First-principles data

1. wurtzite-kesterite copper zinc silicon sulfide: r2SCAN strongest infrared line wavenumber 495 cm^-1, IIR of the strongest band 395 km/mol, total intensity of the IR-active modes 2181 km/mol, wavenumber of the highest-lying longitudinal polar phonon 530 cm^-1
2. Sn4GeSe5 (I4): HSE06+SOC a-axis electrical conductivity per relaxation time σ/τ of the undoped material at 300 K 0.0077 ×10¹⁸ per Ω m s, a-axis electrical conductivity per relaxation time σ/τ of the undoped material at 600 K 0.51 ×10¹⁸ per Ω m s, a-axis electrical conductivity per relaxation time σ/τ of the undoped material at 900 K 2.7 ×10¹⁸ per Ω m s, intrinsic c-axis conductivity per unit relaxation time (σc/τ) at T = 300 K 0.0057 ×10¹⁸ per Ω m s, intrinsic c-axis conductivity per unit relaxation time (σc/τ) at T = 600 K 0.36 ×10¹⁸ per Ω m s, intrinsic c-axis conductivity per unit relaxation time (σc/τ) at T = 900 K 1.9 ×10¹⁸ per Ω m s
3. tristrontium silicate (P4/ncc), Si 2p3/2 core-level photoemission: HSE06 VBM-referenced binding energy (BE) 98.82 eV
4. MgPd6Bi (P4/mmm): PBEsol+SOC median phonon energy weighted by contribution to the resistivity at 77 K 10 meV
5. NaZn4As3 (R-3m): HSE06+SOC S (undoped, 600 K) -279 uV/K, S (undoped, 900 K) -244 uV/K
6. MgHfN2 (I41/amd): r2SCAN ion-clamped dielectric constant 7.44, ionic part of the relative permittivity 35.5, real part of the refractive index 2.73, n_max − n_min 0.099, below-bandgap Fresnel reflectance 0.215, αel 7.27 Å³ per formula unit
7. KHgSb (P63/mmc), negative charge carriers (e⁻): r2SCAN+SOC (remark: The undoped crystal's own electrons and holes change the coefficient by 10 μV/K or more up to 10¹⁸ per cm³ at 300 K, up to 10¹⁹ at 600 K and up to 10¹⁹ at 900 K, and the second set's often at heavier doping and lower temperature too. Those values hang on the gap, and on giving electrons and holes the same relaxation time. r2SCAN usually makes a gap too narrow. HSE06 gives these bands a gap of 0.29 eV) Seebeck coefficient (1e+18 cm⁻³ doping, 300 K) -264 uV/K, Seebeck coefficient (1e+19 cm⁻³ doping, 300 K) -155 uV/K, Seebeck coefficient (1e+20 cm⁻³ doping, 300 K) -47 uV/K
8. RbErO2 (R-3m), p-type carriers: HSE06 Seebeck coefficient (1e+18 cm⁻³ doping, 900 K) 885 uV/K, Seebeck coefficient (1e+19 cm⁻³ doping, 900 K) 687 uV/K, Seebeck coefficient (1e+20 cm⁻³ doping, 900 K) 489 uV/K, Seebeck coefficient (1e+21 cm⁻³ doping, 900 K) 292 uV/K
9. Y2SnSe4 (C2/m), 300 K: r2SCAN+rVV10 cutoff frequency for 50% of the phonon heat transport in 100 nm grains 44 cm^-1, cutoff frequency for 90% of the phonon heat transport in 100 nm grains 164 cm^-1
10. Y2CuInS4 (Cmcm), negative charge carriers (e⁻): HSE06+SOC maximum S²σ/τ at 300 K 8.1 ×10¹⁰ W/(m K² s), maximum S²σ/τ at 600 K 19 ×10¹⁰ W/(m K² s), maximum S²σ/τ at 900 K 28 ×10¹⁰ W/(m K² s)
11. magnesium selenite (Pnma), negative charge carriers (e⁻): HSE06+SOC maximum S²σ/τ at 300 K 13 ×10¹⁰ W/(m K² s), maximum S²σ/τ at 600 K 31 ×10¹⁰ W/(m K² s), maximum S²σ/τ at 900 K 45 ×10¹⁰ W/(m K² s)
12. NaAl(PO4)F (C2/c): r2SCAN phonon cutoff frequency 1173 cm^-1, highest zone-center longitudinal optical phonon frequency 1173 cm^-1, mean phonon frequency 482 cm^-1, equivalent Debye temperature for the first phonon frequency moment 924 K, largest gap in the phonon spectrum 292 cm^-1, E_ZPE 89.6 meV per atom
13. Ca3Zr2SnN6 (C2/m), at 600 K: r2SCAN intragrain lattice thermal conductivity along a for a grain size of 100 nm 3.6 W/(m K), phonon thermal conductivity in the b direction inside one 100 nm grain 3.5 W/(m K), grain-interior phonon thermal conductivity parallel to c at 100 nm grain size 2.5 W/(m K)
14. GaCr3HfSe8 (R3m): r2SCAN F_vib(50 K) 31 meV per atom, F_vib(100 K) 27 meV per atom, F_vib(200 K) 8 meV per atom, F_vib(298 K) -22 meV per atom, F_vib(600 K) -156 meV per atom, F_vib(1000 K) -393 meV per atom
15. Cu3Au-type VPt3: r2SCAN pressure coefficient of the highest-frequency mode 2.3 cm-1/GPa, Grüneisen constant of the highest-frequency vibration 3.04, lowest mode Grüneisen constant from 50 cm-1 upwards 2.36, bulk modulus (K) 249 GPa
16. strontium yttrium oxide (Cmcm), 600 K: r2SCAN phonon thermal conductivity 4.0 W/(m K), κ_lat without phonon-isotope scattering 4.0 W/(m K), κph with boundary scattering for 100 nm grains 3.3 W/(m K), lattice heat diffusivity 1.5 mm²/s, isochoric heat capacity Cv 2.66 MJ/(m³ K), heat-capacity-weighted anharmonic linewidth (% of frequency) 4.2
17. CaNbO3 (Pnma), 300 K: r2SCAN a-axis phonon thermal conductivity κph 5.6 W/(m K), lattice thermal conductivity along [010] 5.8 W/(m K), c-axis phonon thermal conductivity kph 5.9 W/(m K)
18. LaPtGa6 (P4/mmm): PBEsol+SOC unscreened plasma frequency 4.4 eV, Fermi velocity vF (rms) 0.66 ×10⁶ m/s, electronic density of states N(EF) for both spin directions 0.31 per eV per atom, electron–phonon coupling constant λ 0.44, electron-phonon coupling parameter for transport 0.43, phonon energy ħω where cumulative λtr(ω) reaches λtr/2 11 meV
19. BiAlF6 (R-3): r2SCAN strongest infrared line wavenumber 531 cm^-1, IIR of the strongest band 1357 km/mol, total intensity of the IR-active modes 3361 km/mol, wavenumber of the highest-lying longitudinal polar phonon 692 cm^-1
20. scandium tantalate (Pnc2), p-type carriers: HSE06+SOC Seebeck coefficient (1e+18 cm⁻³ doping, 600 K) 838 uV/K, Seebeck coefficient (1e+19 cm⁻³ doping, 600 K) 639 uV/K, Seebeck coefficient (1e+20 cm⁻³ doping, 600 K) 441 uV/K, Seebeck coefficient (1e+21 cm⁻³ doping, 600 K) 247 uV/K
21. CuCrSnS4 (Imma), at 300 K: r2SCAN frequency ω at which the normalized cumulative κL reaches 50% 43 cm^-1, frequency ω at which the normalized cumulative κL reaches 90% 94 cm^-1
22. CuCoSnS4 (Imma), 600 K: r2SCAN frequency ω at which the normalized cumulative κL reaches 50% 46 cm^-1, frequency ω at which the normalized cumulative κL reaches 90% 130 cm^-1
23. CaY2Se2S2 (P2/m): r2SCAN and r2SCAN+rVV10 static εr 12.9
24. TeSe2 (C2): r2SCAN+rVV10 1D u_rms(Te) at 0 K 0.044 Å, 1D u_rms(Se) at 0 K 0.049 Å